Simulation summary

| compound | symmetry | system | measured | theory | remark | result |
|---|---|---|---|---|---|---|
| L11 NiCu | #166 | - | - | PBEsol | - | ⟨vF⟩ 3.490 10⁵ m/s |
| Ca3Pb | Pm-3m | - | - | LDA | - | ⟨vF⟩ 2.530 10⁵ m/s |
| Mg2TlGa | #216 | - | - | PBEsol+D3 | doubtful | ⟨vF⟩ 9.576 10⁵ m/s |
| hcp Re | P63/mmc | +2% biaxial strain in the (11-20) plane | - | LDA | doubtful | ⟨vF⟩ 5.011 10⁵ m/s |
| hcp Ni | P63/mmc | -1.6% uniaxial strain along [1-100] | - | PBEsol | doubtful | ⟨vF⟩ 2.006 10⁵ m/s |
| antimony (Sb) | #229 | - | - | PBEsol | doubtful | ⟨vF⟩ 14.52 10⁵ m/s; total energy with respect to the Pm-3m structure 132.2 meV/atom |
| silver aluminum telluride (AgAlTe2) | #164 | +3% biaxial strain in the (0001) plane | - | PBEsol | - | ⟨vF⟩ 3.799 10⁵ m/s; E(ε) − E(0) 9.052 meV/atom; ⟨σ∥⟩ (tension positive) 2.010 GPa |
| CrNbCN | R3m | on the lattice of TiNbCN | - | PBEsol | - | ⟨vF⟩ 4.504 10⁵ m/s; highest spin moment of any atom 2.424 Bohr magnetons |
| In2NAs | #156 | - | - | revPBE | doubtful | ⟨vF⟩ 3.138 10⁵ m/s |
| europium telluride (EuTe) | #225 | +2% uniaxial strain along [111] | unstrained EuTe (NaCl type, Fm-3m): ordered moment = 6.94 μB (for Eu, extrapolated to 0 K) | PBEsol | - | ⟨vF⟩ 1.543 10⁵ m/s; highest spin moment of any atom 6.601 Bohr magnetons; E(ε) − E(0) 1.532 meV/atom; uniaxial tensile stress (negative in compression) 0.853 GPa |
| zirconium monobromide (ZrBr) | #166 | +0.8% biaxial strain in the (0001) plane | - | PBE+D3(BJ) | - | ⟨vF⟩ 1.792 10⁵ m/s; E(ε) − E(0) 1.230 meV/atom; ⟨σ∥⟩ (tension positive) 1.099 GPa |
| YbSi | #63 | +1% biaxial strain in the (100) plane | - | PBEsol | doubtful | ⟨vF⟩ 1.112 10⁵ m/s |
| NiFe | #166 | - | - | r2SCAN | doubtful | ⟨vF⟩ 3.622 10⁵ m/s |
| InAlP2 | P-6m2 | - | - | PBEsol | - | ⟨vF⟩ 3.720 10⁵ m/s; G_VRH 16.13 GPa; VRH-averaged elastic modulus E 45.10 GPa; Poisson's ratio (Voigt–Reuss–Hill average) 0.398; speed of sound (longitudinal, polycrystalline) 4.989 km s⁻¹; S-wave velocity of the polycrystalline material 2.053 km s⁻¹ |
| titanium (Ti) | #191 | - | - | r2SCAN | - | ⟨vF⟩ 2.250 10⁵ m/s |
| B2 AlIr | - | on the lattice of AlCu | - | LDA | - | ⟨vF⟩ 5.187 10⁵ m/s |
| NiCu2 | #139 | - | - | WC | - | ⟨vF⟩ 4.664 10⁵ m/s |
| SbIn | C2/m | - | - | PBE | doubtful | ⟨vF⟩ 10.47 10⁵ m/s |
| Ni2SnBi | #187 | on the lattice of Cu2SnBi | - | revPBE | doubtful | ⟨vF⟩ 5.939 10⁵ m/s |
| TaNbN2 | #123 | - | - | PBE | - | ⟨vF⟩ 8.207 10⁵ m/s |
| hafnium nitride (HfN) | #194 | +0.5% biaxial strain in the (0001) plane | - | r2SCAN | doubtful | ⟨vF⟩ 5.016 10⁵ m/s |
| Cd2SbBr | #156 | on the lattice of Cd2AsBr | - | LAK | doubtful | ⟨vF⟩ 4.617 10⁵ m/s |
| NbWMo | P3m1 | - | - | PBE | - | ⟨vF⟩ 7.666 10⁵ m/s |
| Nb2CuAl | #47 | +1% biaxial strain in the (001) plane | - | BLYP | doubtful | ⟨vF⟩ 3.392 10⁵ m/s |